Calculated properties

When a 2D sheet of litharge (lead monoxide) (3L) is calculated with rev-vdW-DF2, the cleaving energy is 0.3 J m-2.
When a 2D sheet of Bi₂Sb₂Se₃Te₃ [Cm, monoclinic] (2L) is calculated with HSE06@PBE, the computed minimum direct energy gap is 0.635 eV.